Co5NiGa6, (010) film, about 12 Å thick ({110} on the underlying cubic axes), with Fe for the outermost Co; DFT-PBEsol; magnetic moment: 0.27 Bohr magnetons per atom
BaPtZn in P6_3/mmc, hexagonal, Sr_Ba center, 1 out of 8; r²SCAN+SOC (remark: doubtful); average DOS within approximately ±0.4 eV of the Fermi level: 0.386 states/eV per atom
ZrMo3S5Te3 in P3m1, Se substituting for S (site 4 of 5), 1 in 20; DFT (LDA) (remark: doubtful: it includes the strain energy of another functional's geometry); substitutional energy: 0.74 eV
wolframite-type ScNbO4 in P2/c, Ga substituting for Nb, 1 in 4; TM; M_tot per cell: 2 Bohr magnetons; largest single-site spin moment (m_max): 0.613 Bohr magnetons
spinel CdIn2O4, Co_In center, 1 out of 8; N12-SX; theoretical maximum bandgap in the neighbourhood of the Fermi energy: 2.722 eV; theoretical E_LUMO − E_HOMO: 2.722 eV
Sr2CaGa2Ge2 in Immm, orthorhombic, (010) surface, slab thickness = 9.2 Å; r²SCAN+SOC (remark: doubtful: it includes the strain energy of another functional's geometry); surface energy σ: 0.94 J m-2
Pb5Se2Te3 in R-3m, rhombohedral; MS1; theoretical direct gap E_g,dir: 0.643 eV
Ta2MoN3 in P-6m2, hexagonal, (11-20) surface, slab thickness = 8.7 Å; r²SCAN+rVV10 (remark: doubtful: it includes the strain energy of another functional's geometry); surface energy σ: 3.03 J m-2
HfZr2Fe7Co2 in C2, monoclinic; DFT-r2SCAN; magnetic moment: 1.46 Bohr magnetons per atom
RuO2 in C2/m; DFT-HSE06 (remark: doubtful: it includes the strain energy of another functional's geometry); formation energy from the elements: -0.88 eV per atom [experiment: RuO2 (P42/mnm): formation enthalpy = -72.8 kcal/mol, or -1.05 eV/atom (298 K)]
InGa3Sb4 in R3m, rhombohedral, neutral V_Ga center (site 6 of 6), 48-atom supercell, referenced to the pure elements; MACE-MPA-0 (machine-learned potential); formation energy: 1.40 eV
Hf4Ta3MoNb4 in I4mm, tetragonal; TM; average DOS within approximately ±0.4 eV of the Fermi level: 1.377 states/eV per atom